* Hg4TeSe3 (space group P-43m), +2% biaxial strain in the (001) plane: Stillinger-Weber (force field) strain energy E_s 4.101 meV atom⁻¹, average in-plane stress (tensile positive) 1.097 GPa
* In3PSb2 (space group I4/mmm), -0.8% uniaxial strain along [100]: DFT (r2SCAN) DOS within ~0.2 eV of E_F 0.549 states/eV per atom, strain energy E_s 0.352 meV atom⁻¹, σ (uniaxial, tension positive) -0.500 GPa
* Co8CN (space group Fm-3m): MACE-MPA-0 (machine-learned potential) (remark: without LO-TO splitting) highest Γ-point phonon frequency 590 1/cm
* HgCdSb (space group F-43m): DFT (LDA) (remark: without LO-TO splitting) highest Γ-point phonon frequency 101 1/cm
* In4P3As (space group Cm): SCAN electron effective mass m* 0.03 m0
* Sn7Ge3Si2 (space group P3m1): DFT (PBE) volume 30.4 A^3/atom
* CuGaO2 (space group P3m1), at 6 GPa: PBE+D3 (remark: doubtful: the average over energy may be far from the value at the Fermi level itself, and can even change the other way) DOS within ~0.2 eV of E_F 0.378 states/eV per atom
* C, isolated sheet: PBE+D3(BJ) average in-plane Young's modulus of the sheet 345.9 N/m